Relaxed structures from a DFT study of these cases:
- perovskite BaTiO3 with 1 La for Ba and 1 Sc for Ti in 8 formula units; one quasi-random cell, stress-free
- perovskite LaScO3; stress-free

They can include metastable forms, forms that only their symmetry keeps from distorting, and reference structures, such as a clean host or a free molecule. Many lattices were held, and may come from another functional. Learned potentials proposed many of the starting structures, and made any amorphous part.

A crystal, started in the perovskite structure (Ba7LaScTi7O24), relaxed in PBEsol with the lattice free:
{"group": "R3m", "cell": {"a": 11.277, "c": 13.884}, "sites": [["Ba", "3a", 0, 0, 0.5032], ["Ba", "9b", 0.0003, 0.5002, 0.503], ["Ba", "9b", 0.1667, 0.3333, 0.3363], ["La", "3a", 0, 0, 0.0123], ["O", "9b", 0.0821, 0.1642, 0.1536], ["O", "9b", 0.0851, 0.1702, 0.6635], ["O", "9b", 0.1627, 0.0814, 0.8309], ["O", "9b", 0.1765, 0.0882, 0.3337], ["O", "18c", 0.082, 0.4132, 0.1644], ["O", "18c", 0.0919, 0.4227, 0.6623], ["Sc", "3a", 0, 0, 0.2513], ["Ti", "3a", 0, 0, 0.7598], ["Ti", "9b", 0.1675, 0.3349, 0.5921], ["Ti", "9b", 0.1698, 0.3396, 0.0895]]}

A crystal, started in the perovskite structure (Ba7LaScTi7O24), relaxed in r2SCAN+rVV10 with the lattice free:
{"group": "R3m", "cell": {"a": 11.317, "c": 13.928}, "sites": [["Ba", "3a", 0, 0, 0.5028], ["Ba", "9b", 0.0001, 0.5, 0.5027], ["Ba", "9b", 0.0002, 0.5001, 0.0026], ["La", "3a", 0, 0, 0.0108], ["O", "9b", 0.0825, 0.165, 0.154], ["O", "9b", 0.0853, 0.1706, 0.6636], ["O", "9b", 0.1619, 0.081, 0.8313], ["O", "9b", 0.1764, 0.0882, 0.3341], ["O", "18c", 0.0823, 0.4132, 0.1644], ["O", "18c", 0.092, 0.4223, 0.6622], ["Sc", "3a", 0, 0, 0.251], ["Ti", "3a", 0, 0, 0.76], ["Ti", "9b", 0.1673, 0.3346, 0.5922], ["Ti", "9b", 0.1699, 0.3398, 0.0896]]}

A crystal, started in the perovskite structure (Ba7LaScTi7O24), relaxed in LDA with the lattice free:
{"group": "R3m", "cell": {"a": 11.17, "c": 13.73}, "sites": [["Ba", "3a", 0, 0, 0.5024], ["Ba", "9b", 0.0002, 0.5001, 0.5023], ["Ba", "9b", 0.0002, 0.5001, 0.0024], ["La", "3a", 0, 0, 0.0096], ["O", "9b", 0.0822, 0.1645, 0.1542], ["O", "9b", 0.0846, 0.1692, 0.6645], ["O", "9b", 0.1628, 0.0814, 0.8323], ["O", "9b", 0.1762, 0.0881, 0.3338], ["O", "18c", 0.0817, 0.4138, 0.1652], ["O", "18c", 0.0914, 0.4227, 0.6631], ["Sc", "3a", 0, 0, 0.2509], ["Ti", "3a", 0, 0, 0.7578], ["Ti", "9b", 0.1673, 0.3346, 0.5903], ["Ti", "9b", 0.1691, 0.3382, 0.0883]]}
